Crystal & Space group & Case & Functional & Remark & Result \\
\hline
monoclinic Hf$_2$TaC$_3$ (100) & C2/m & 13.6 Å slab & PET-OMAD-S (machine-learned potential) & - & surface energy 1.85 J/m² \\
cubic SrTiO3 & Pm-3m & Hf substituting for Ti, 1 in 8 & LDA & - & lattice constant a 3.889 Å; mean distance from the doped site to its 6 nearest neighbours 2.004 Å; change in volume per atom 2.146 % \\
monoclinic In$_3$Ga$_3$S$_2$Se$_4$ & Cm & two-dimensional crystal, 2L & PBE+D3(BJ) & - & mean distance to the nearest neighbour 2.509 Å; height between the outermost atoms 13.27 Å; mean spacing of the layers 8.092 Å \\
rhombohedral Sc$_3$InN$_4$ (11$\bar{2}$0) & R$\bar{3}$m & 6.5 Å slab & PBE & - & calculated smallest direct gap 1.029 eV \\
SrFI & P4/nmm & sheet, 2 layers & r²SCAN+D4+SOC & - & ionization potential 6.69 eV \\
hexagonal LiHg$_3$ & P6$_3$/mmc & substitutional Ag on the Li site (Ag$_{\mathrm{Li}}$), biaxial ε$_∥$ = +1.2% on (0001), doping level 1/6 & r2SCAN & doubtful: it includes the strain energy of another functional's geometry & substitution energy 1.15 eV \\
tetragonal Ba$_2$HfPbO$_6$ & P4/mmm & substitutional In on the Pb site (In$_{\mathrm{Pb}}$), substituted fraction x = 1/4 & PBEsol & - & lattice constant a 5.950 Å; lattice constant c 4.213 Å; mean distance from the doped site to its 6 nearest neighbours 2.136 Å; change in volume per atom -0.285 % \\
monoclinic Ga$_2$Al$_2$PNSb$_2$ & P2 & - & MACE-MPA-0 (machine-learned potential) & - & bulk modulus 63 GPa \\
stolzite (PbWO$_4$) & - & (001) surface plane, 6.0 Å slab & rev-vdW-DF2 & - & ionization potential 7.43 eV \\
ZrTa & Cmmm & (010) surface, 14.3 Å film & SevenNet-l3i5 (machine-learned potential) & - & surface energy 1.08 J/m² \\
Ge3Si3C2 & P3m1 & Sb substituting for Ge (next to 1 Ge and 3 Si), 1 in 12 & LAK & doubtful: it includes the strain energy of another functional's geometry & substitution energy 1.65 eV \\
hexagonal AlBNAs & P$\bar{6}$m2 & - & MACE-MPA-0+D3(BJ) (machine-learned potential) & doubtful: it relaxed to a cell whose proportions differ from the given one's by over 8% & volume 13.6 Å³ per atom \\
hexagonal CaCdPb & P$\bar{6}$2m & substitutional Sc on the Ca site (Sc$_{\mathrm{Ca}}$), doped with 16.7% scandium & LDA & - & density of states within about 0.4 eV of the Fermi level 0.303 states/eV per atom \\
monoclinic HfTaTe$_4$ & P2/m & substitutional Bi on the Te site (Bi$_{\mathrm{Te}}$) (next to 2 Hf and 1 Ta), substituted fraction x = 1/16 & PET-OMAD-S (machine-learned potential) & doubtful: it includes the strain energy of another functional's geometry & substitution energy 1.35 eV \\
PtS & P42/mmc & neutral Pt vacancy, under -1% of biaxial strain in the (001) plane, 32-atom cell & PBE & doubtful & net spin moment of the cell 0.401 μB; largest spin moment on one atom 0.050 μB \\
ScIn$_2$AlN$_4$ & - & (010) surface slab, ~8 Å thick, indexed on the ordered crystal's axes & PBE & - & calculated band gap 1.22 eV \\
rutile HfO$_2$ (110) & - & 13.8 Å slab & r²SCAN+rVV10 & - & ionization potential 7.67 eV \\
Sb2SSeI2 & Pmn21 & neutral Li interstitial, 24-atom cell & PBE+D3(BJ) & - & largest shift of a host atom 0.240 Å \\
tetragonal GaSb & I$\bar{4}$m2 & - & r²SCAN+D3(BJ) & - & density of states within about 0.2 eV of the Fermi level 0.354 states/eV per atom; mean Fermi velocity 12.83 10⁵ m/s \\
BiSbSeTe2 & R3m & sheet, 1 layer & PET-MAD-S 1.6+D3(BJ) (machine-learned potential) & - & formation energy -0.22 eV per atom \\
trigonal SnHf$_2$TiO$_8$ & P3m1 & - & PBE & doubtful: it includes the strain energy of another functional's geometry & energy of mixing from SnHf3O8 and SnTi3O8 in the P3m1 structure -0.679 meV/atom \\
tetragonal CuBiOTe (100) & P4/nmm & 6.0 Å slab & LDA & doubtful & density of states within about 0.2 eV of the Fermi level 0.139 states/eV per atom \\
pilsenite (Bi4Te3) & R-3m & neutral Te vacancy (3-fold site), 28-atom cell, Te-rich & MACE-MPA-0+D3(BJ) (machine-learned potential) & - & formation energy 1.59 eV \\
InGaAlP3 & Cm & (010) surface, 8.0 Å film & WC & doubtful: it includes the strain energy of another functional's geometry & surface energy 0.84 J/m² \\